GGA-PBE gives Co2CuAl2 (I4/mmm) (remark: doubtful: it includes the strain energy of another functional's geometry) a formation energy of -0.24 eV/atom.
GGA-PBE gives monoclinic Cu2GaAlO4 (P2/m, No. 10) (10 GPa) (remark: doubtful) a direction-averaged hole mass mh (harmonic mean) of 1.019 m₀.
GGA-PBEsol gives HfZr (P-6m2) (-3% biaxial strain in the (0001) plane) a lowest optical phonon frequency at Γ (imaginary shown as negative) of 68.29 1/cm.
GGA-PBEsol gives tetragonal HfVO4 (P-421m, No. 113) (FM ordering) a lattice constant a of 4.662 Å, a c of 6.064 Å, a density ρ of 7.394 g/cc and a mean distance to the closest neighbouring atom of 1.935 Å.